Simulation summary

Q: What does TPSS give for orthorhombic WHfO4 (space group Cmmm)?
A: The DOS within ~0.2 eV of E_F is 0.751 states/eV per atom.

Q: What does PW91 give for rhombohedral Ba2N (dibarium nitride) (space group R-3m)?
A: The DOS within ~0.2 eV of E_F is 0.625 states/eV per atom and the mean Fermi velocity ⟨v_F⟩ is 2.805 10⁵ m/s.

Task: estimate the PBEsol result for tetragonal Sn2HfRuO6 (space group P4/mmm).
Answer: DOS within ~0.2 eV of E_F 0.375 states/eV per atom, degree of spin polarisation around E_F 4.67 % and maximum site-projected spin moment 0.587 μ_B

Task: estimate the vdW-DF2 result for cubic Be4CuAl (space group F-43m) ((110) biaxial strain, ε = -1.5%).
Answer: DOS within ~0.2 eV of E_F 0.131 states/eV per atom